Calculated properties

formula	space group	theory	remark	result
LiMgGe	Pmmn	GGA-PBEsol	-	density 3.34 g/cm3; total DOS at the Fermi energy 0.15 per eV per atom
LiSSi	P-3m1, no. 164	a calculation of masses (PBEsol's bands fitted to HSE06's, without spin-orbit coupling)	-	assured electron DOS mass mde calculated with the HSE06 hybrid functional 0.41 m₀
ClO6RbSb4	P6/mmm, no. 191	r²SCAN+rVV10	without LO-TO splitting	highest-frequency Γ mode without LO–TO splitting 752 1/cm
Hg2SnF6	P-1	r²SCAN+rVV10	-	volume 16.0 Å^3/atom